Computed values

With DFT (PBEsol), we obtain for Pb3HfZr2O9 (Cmmm) an E_form of -2.51 eV/atom. Calculations on CdB4Ge (Pmmm) with DFT-LDA (remark: doubtful: it includes the strain energy of another functional's geometry) yield an E_form of 0.59 eV/atom.